HISS run on Ga-site vacancy close to the interface of Si3N4 on the polar Al0.25Ga0.75N faces, d = 3.2 Å from interface 1 on the Al0.25Ga0.75N side, metal-polar Al0.25Ga0.75N (0001) contacting Si3N4, 4×N coordination (remark: one site in one model; a metastable level in HSE06; the defect moves or rebonds away from this site; includes a wider rearrangement of the stack; a broken-symmetry spin state; the same calculation in HSE06 missed its lab check) finished: E_t − E_v (+2/+1), Al0.25Ga0.75N = 0.56 eV
r2SCAN run on a Ga dangling bond (backed by three N) with Si in place of the Ga near the interface of SiO2 on the polar faces of Al0.25Ga0.75N, 0.5 Å into the Al0.25Ga0.75N from interface 1, the metal face, (0001), of Al0.25Ga0.75N against SiO2 (remark: one site in one model; one charge is only metastable; the defect moves or rebonds away from this site; the carrier is trapped on other atoms nearby; the same calculation in HSE06 missed its lab check) finished: E_t − E_v (-1/-2), Al0.25Ga0.75N = 3.46 eV